Computed values

Task: estimate the r2SCAN on rescaled PBEsol geometries result for a suspended 0.58 nm diameter [0001]-oriented nanowire of hexagonal cobalt (P6_3/mmc, #194) (alternative magnetic configuration, 10 atoms per period, site moments of up to 2.08 μ_B totaling 20.2 μ_B) (remark: a lower magnetic state may have been missed).
Answer: energy per 10-atom cell above the magnetic state with local moments of up to 2.07 μB totaling 20.28 μB 0.020 eV